Computed values

GaIO6Ra (#149) by r2SCAN+D4 → electron effective mass 0.50 mₑ
BiSbTe6Y2 (#6) by WC (remark: doubtful) → electron effective mass 0.51 mₑ